DFT results

When a C-on-O substitution in cubic antiperovskite Ca3GeO in Pm-3m (25% C) is calculated with PBEsol (remark: doubtful: the moment doesn't fit the electron count, so bands are partly filled on this k-mesh), the total spin moment per cell is 0.889 μ_B and the maximum local spin moment is 0.357 μ_B. We ran HSE06 on a Sb-on-Ge substitution in Ag2GeSSe2 in Cmc2_1 (1 in 6) and found that its theoretical largest Eg near the Fermi energy is 1.257 eV and its theoretical E_LUMO − E_HOMO is 0.000 eV. When a Sn-on-In substitution (site 2 of 2) in In2GaAl3P6 in Pm (1 in 4) is calculated with r2SCAN+D3(BJ), the ΔE_sub is 1.49 eV. When the (010) surface of MnFe2Ni3 in Amm2 (5.2 Å film) is calculated with HSE06, the theoretical Eg is 0.00 eV. When RhPt8Pd2 (001) in C2/m (5.9 Å film) is calculated with HSE06, the work function is 5.15 eV. We ran HISS on Ba2RhNi (11-20) in R3m (8.5 Å film) (remark: doubtful: it includes the strain energy of another functional's geometry) and found that its surface energy per unit area is 0.31 J m-2. When Ta3W13 in Amm2 is calculated with r2SCAN, the lattice parameter along the a axis is 6.376 Å, the unit cell dimension b is 9.019 Å and the c is 9.030 Å. When a Ga-on-In substitution in Ti2InN in R-3m (1 in 7) is calculated with r2SCAN+SOC, the ΔE_sub is -0.27 eV.